Formula  System  Theory  Remark  Length of the reacting Si–F bond in the transition-state structure [Å]  Length of the reacting Mo–O bond in the transition-state structure [Å]  Length of the reacting Si–O bond in the transition-state structure [Å]  Length of the reacting Mo–F bond in the transition-state structure [Å]
a-Al$_2$O$_3$ (7.2 OH/nm²)  reaction O-[C3H9Si]* + MoOF4 → O-MoOF3* + [C3H9Si]F at a full inhibitor layer of (dimethylamino)trimethylsilane (bound by SiMe3(NMe2) + H* → SiC3H9* + C2H7N; 2.7 per nm²), less one molecule per cell,, surface cell area 1.11 nm²  r²SCAN+rVV10  an unconfirmed saddle; one patch of a glass that a learned potential made; the slab has a lower form  1.88  1.93  2.00  2.12